First-principles data

At the r2SCAN meta-GGA level, monoclinic intermetallic Ti3NbGa in P21/m shows a ρ × λ (worst axis) of 23.2 ×10⁻¹⁶ Ω m² and a degree of transport spin polarisation of -11 %.